DFT results

PET-OMat-S (machine-learned potential) gives Cu3Au4Fe (Pmmm) (remark: without LO-TO splitting) a highest zone-center phonon of 206 cm-1.
GGA-PBEsol predicts that TaScBa2O6 (P4/mmm) (-0.5% uniaxial deformation along [001]) (remark: without LO-TO splitting) has a highest zone-center phonon of 763 cm-1.
GGA-PBEsol predicts that RbNCO (R3m) (remark: without LO-TO splitting) has a highest zone-center phonon of 2191 cm-1.
r²SCAN predicts that V2U (Fd-3m) (+1.5% uniaxial deformation along [001]) (remark: without LO-TO splitting) has a highest zone-center phonon of 327 cm-1.
PET-MAD-S 1.6+D3(BJ) (machine-learned potential) gives C28H16N2 (C2/c) (at 4.5 GPa) (remark: without LO-TO splitting) a highest zone-center phonon of 3251 cm-1.
GGA-PBEsol gives AlGaInP3 (P3m1) (remark: without LO-TO splitting) a highest zone-center phonon of 430 cm-1.
GGA-PBEsol predicts that HfCs2F4Br2 (C2/m) (remark: without LO-TO splitting) has a highest zone-center phonon of 573 cm-1.
PET-OMat-S (machine-learned potential) gives RhZrAs (P4/nmm) (remark: without LO-TO splitting) a highest zone-center phonon of 247 cm-1.